## the reaction Ru(acac)2* + O* → Ru(CH3C(O)CHC(CH2)O)(acac)* + OH* on Ru(10-15), acac: acetylacetonate
harmonic transition-state theory on r2SCAN+rVV10//rev-vdW-DF2 results
remark: the same calculation in rev-vdW-DF2 missed its lab check on barriers; the barrier may be too low, as DFT didn't follow the whole path
log10 of the forward reaction rate per site in s⁻¹ at unit coverages and 200 °C: -3.8
log10 of the forward reaction rate per site in s⁻¹ at unit coverages and 300 °C: -1.0
log10 of the forward reaction rate per site in s⁻¹ at unit coverages and 400 °C: 1.0
log10 of the reverse reaction rate per site in s⁻¹ at unit coverages and 300 °C: -4.3

## the reaction Si(CH3)(N(CH3)2)* → SiN(CH3)2* + CH3* on Mo(110)
harmonic transition-state theory on rev-vdW-DF2 results
remark: this method missed its lab check on barriers
base-10 logarithm of the forward reaction rate constant in s⁻¹ at 200 °C: 3.9
base-10 logarithm of the forward reaction rate constant in s⁻¹ at 300 °C: 5.5
base-10 logarithm of the forward reaction rate constant in s⁻¹ at 400 °C: 6.7
log10 of the reverse reaction rate per site in s⁻¹ at unit coverages and 300 °C: 2.4